DFT results

MS2 predicts that GaBAl3N5 (Cm, #8) (remark: doubtful: it includes the strain energy of another functional's geometry) has an energy of mixing from Ga2Al3N5 and B2Al3N5 in the Imm2 structure of 41.68 meV/atom.